Calculated properties

## marcasite-type RuP2 (Pnnm), +2% uniaxial strain along [100]
TPSS results
orientationally averaged effective hole mass (harmonic average): 0.256 m_0